First-principles data

Q: What does PET-MAD-S 1.6 (machine-learned potential) give for Mo9 Ta2 (P-1) (remark: without LO-TO splitting)?
A: The ω_max(Γ) is 226 1/cm.

Task: estimate the PBEsol result for Al1 Ir2 Sb1 Ta2 (I-42d) (remark: without LO-TO splitting).
Answer: ω_max(Γ) 321 1/cm

Q: What does PBEsol give for Cd2 O6 W1 Zn1 (P21/c) (remark: without LO-TO splitting)?
A: The ω_max(Γ) is 783 1/cm.

Task: estimate the PBEsol result for Ti2V2Ir (I4/mmm) (remark: without LO-TO splitting).
Answer: ω_max(Γ) 332 1/cm